We ran AM05 on MgHfAs2 [I-42d] (remark: doubtful: it includes the strain energy of another functional's geometry) and found that its formation energy is -0.42 eV atom⁻¹.

We ran PBE on the (100) facet of rutile CrO2 (6.6 Å thick film) and found that its calculated band gap is 0.00 eV.